First-principles data

W (space group Im-3m), kink in the step along [1-11] on the (110) surface, unreconstructed, from the vicinal (11 7 -2) surface with kinks 7.3 Å apart and terraces 8.7 Å wide, for the W atom with 7 neighbours within 3.28 Å / PBEsol / outward relaxation perpendicular to the vicinal surface relative to the bulk-terminated position: -0.22 Å / average bond length change relative to bulk: -3.7 % / centre of gravity of the occupied d states referenced to the Fermi energy: -2.17 eV
cubic RuAl (ruthenium monoaluminide) (space group Pm-3m), kink in a ledge lying along [1-11] on the (110) surface plane, unreconstructed, from the vicinal (6 5 -2) surface with kinks 8.6 Å apart and terraces 8.0 Å wide, the sort of kink that has 0.5 fewer Al atoms than the crystal and its terraces would have, for the Ru atom with 8 neighbours within 3.09 Å / PBEsol / outward relaxation perpendicular to the vicinal surface relative to the bulk-terminated position: -0.21 Å / average bond length change relative to bulk: -3.3 % / centre of gravity of the occupied d states referenced to the Fermi energy: -1.92 eV
Rh (space group Fm-3m), kink in the B step (close-packed, with a triangular microfacet) on the (111) surface, unreconstructed, from the vicinal (17 19 9) surface with kinks 12.0 Å apart and terraces 7.7 Å wide, for the Rh atom with 6 neighbours within 3.20 Å / PBEsol / outward relaxation perpendicular to the vicinal surface relative to the bulk-terminated position: -0.15 Å / average bond length change relative to bulk: -2.7 % / centre of gravity of the occupied d states referenced to the Fermi energy: -2.19 eV
hexagonal SiC (carborundum) (space group P63mc), (0001) slab, wurtzite structure, 20.2 Å slab, relaxed in the 1×1 cell, cut between atomic planes 1.90 Å apart, with Si outermost on one side and C on the other, on the side cut with C outermost, for the outermost C atom / r²SCAN (remark: may depend on the slab's thickness) / z − z_bulk (z along the outward surface normal): -0.16 Å / lateral displacement relative to the bulk-terminated position: 0.00 Å / Bader effective charge Q: -2.22 e / d_min(C-Si): 1.826 Å / atomic moment μat: 0.43 μ_B
Ga2O3 (space group R-3c), (0001) surface, corundum-type structure, 17.9 Å slab, relaxed in the 1×1 cell, cut between atomic planes 0.60 Å apart, with Ga outermost on both sides, for the Ga atom 1.34 Å below the outermost atom / r²SCAN / z − z_bulk (z along the outward surface normal): 0.20 Å / lateral displacement relative to the bulk-terminated position: 0.00 Å / Bader effective charge Q: 2.00 e / d_min(Ga-O): 1.994 Å
cubic TiN (titanium mononitride) (space group Fm-3m), kink in a ledge lying along [010] on the (100) surface plane, unreconstructed, from the vicinal (13 -1 3) surface with kinks 6.3 Å apart and terraces 9.1 Å wide, the sort of kink that has 0.5 more N atoms than the crystal and its terraces would have, for the N atom with 4 neighbours within 2.53 Å / PBEsol / outward relaxation perpendicular to the vicinal surface relative to the bulk-terminated position: 0.01 Å / average bond length change relative to bulk: -2.2 %
tetragonal CuAl2 (copper dialuminide) (space group I4/mcm), (100) slab, C16 structure, 18.0 Å slab, relaxed in the 1×1 cell, a cut that shares one atomic plane's atoms between the two sides, with Al outermost on both sides, on one of the slab's two faces, for the Al atom 1.50 Å below the outermost atom / r²SCAN / z − z_bulk (z along the outward surface normal): 0.07 Å / lateral displacement relative to the bulk-terminated position: 0.04 Å / Bader effective charge Q: 1.11 e / d_min(Al-Cu): 2.522 Å
Ni2Si (space group Pnma), (001) surface, Co2Si-type structure, axes b < a < c, 21.0 Å slab, relaxed in the 1×1 cell, cut between atomic planes 0.63 Å apart, with Ni outermost on both sides, for the Ni atom 1.65 Å below the outermost atom / r²SCAN / z − z_bulk (z along the outward surface normal): 0.05 Å / lateral displacement relative to the bulk-terminated position: 0.04 Å / Bader effective charge Q: -0.33 e / d_min(Ni-Si): 2.269 Å
cubic ScN (scandium mononitride) (space group Fm-3m), (211) slab, 15.6 Å slab, relaxed in the 1×1 cell, cut between atomic planes 0.92 Å apart, with Sc and N outermost on both sides, for the N atom 2.32 Å below the outermost atom / r²SCAN (remark: may depend on the slab's thickness) / z − z_bulk (z along the outward surface normal): -0.03 Å / lateral displacement relative to the bulk-terminated position: 0.06 Å / Bader effective charge Q: -1.84 e / d_min(N-Sc): 2.169 Å
cubic PbSe (lead(II) selenide) (space group Fm-3m), (111) slab, 17.8 Å slab, relaxed in the 1×1 cell, cut between atomic planes 1.78 Å apart, with Se outermost on one side and Pb on the other, on the side cut with Pb outermost, for the Se atom 1.43 Å below the outermost atom / r²SCAN (remark: may depend on the slab's thickness) / z − z_bulk (z along the outward surface normal): 0.71 Å / lateral displacement relative to the bulk-terminated position: 0.00 Å / Bader effective charge Q: -0.86 e / d_min(Se-Pb): 2.897 Å
SiO2 (space group P41212), (101) surface, α-cristobalite structure, 16.1 Å slab, relaxed in the 1×1 cell, cut between atomic planes 0.43 Å apart, with O outermost on both sides, for the outermost O atom / r²SCAN (remark: may depend on the slab's thickness; the slab may have begun to change phase, so it may depend on the thickness; the clean faces are a reconstruction, which may need heat to form) / z − z_bulk (z along the outward surface normal): -0.45 Å / lateral displacement relative to the bulk-terminated position: 1.30 Å / Bader effective charge Q: -1.60 e / d_min(O-Si): 1.668 Å
cubic Ni (nickel) (space group Fm-3m), single B-step kink (close-packed step, triangular microfacet) on (111), unreconstructed, from the vicinal (13 15 7) surface with kinks 8.6 Å apart and terraces 7.1 Å wide, for the Ni atom with 8 neighbours within 2.94 Å / PBEsol / outward relaxation perpendicular to the vicinal surface relative to the bulk-terminated position: -0.07 Å / average bond length change relative to bulk: -1.2 % / centre of gravity of the occupied d states referenced to the Fermi energy: -1.76 eV / atomic moment μat: 0.71 μ_B
Rh2Si (space group Pnma), (100) surface, Co2Si-type structure, axes b < a < c, 16.4 Å slab, relaxed in the 1×1 cell, cut between atomic planes 0.72 Å apart, with Rh outermost on both sides, on one of the slab's two faces, for the Si atom 0.89 Å below the outermost atom / r²SCAN / z − z_bulk (z along the outward surface normal): 0.48 Å / lateral displacement relative to the bulk-terminated position: 0.07 Å / Bader effective charge Q: 0.88 e / d_min(Si-Rh): 2.402 Å